First-principles data

BEEF-vdW predicts that Co2MoTi3Si2Ge (Pm, monoclinic) has an atomic volume of 14.0 Å³/atom.

DFT-HSE06 gives MoCs2OF5 (I4mm, tetragonal) an atomic volume of 22.3 Å³/atom.